* O dangling bond (backed by one Si) with added F near the interface of SiO2 on Si0.75Ge0.25(001) strained to Si, 5.4 Å from interface 1 on the amorphous SiO2 side: DFT-HSE06 (remark: one site in one model; shallow levels aren't counted; a lower structure may be missing; the passivant doesn't stay bonded at the defect; the defect moves or rebonds away from this site) stable charge state across the Si0.75Ge0.25 band gap -1 e